Computed values

r2SCAN run on Zn₂Mn₂Nb₂O₉ (P3̄c1, No. 165), (011̄2) face finished: E_surf = 0.95 J m⁻²